Computed values

Task: estimate the MACE-MPA-0 (machine-learned potential) result for Nb3Co2In3 (No. 189).
Answer: second-order elastic constant C44 60.40 GPa, Poisson's ratio (Voigt–Reuss–Hill average) 0.345, aggregate compressional wave velocity VP 4.798 km s⁻¹, polycrystalline shear wave velocity 2.334 km s⁻¹ and θD^el 302.4 K

Task: estimate the PBEsol result for ordered In0.6Ga0.4As0.8Sb0.2 (No. 160).
Answer: second-order elastic constant C44 24.48 GPa, Poisson's ratio (Voigt–Reuss–Hill average) 0.285, empirically predicted hardness HV 4.175 GPa, aggregate compressional wave velocity VP 4.080 km s⁻¹, polycrystalline shear wave velocity 2.235 km s⁻¹ and θD^el 246.8 K

Task: estimate the PET-MAD-S 1.6 (machine-learned potential) result for In6P2As3Sb (P3m1).
Answer: second-order elastic constant C44 21.61 GPa, Poisson's ratio (Voigt–Reuss–Hill average) 0.302, empirically predicted hardness HV 3.878 GPa, aggregate compressional wave velocity VP 4.119 km s⁻¹, polycrystalline shear wave velocity 2.195 km s⁻¹ and θD^el 239.1 K

Q: What does PBEsol give for ordered BaW0.5Mo0.5O4 (No. 82)?
A: The second-order elastic constant C44 is 27.30 GPa, the Poisson's ratio (Voigt–Reuss–Hill average) is 0.323, the aggregate compressional wave velocity VP is 4.100 km s⁻¹, the polycrystalline shear wave velocity is 2.095 km s⁻¹ and the θD^el is 275.0 K.